Compound; Space group; Functional; Heat of formation [eV per atom]
MgCuP; F-43m; r2SCAN; -0.45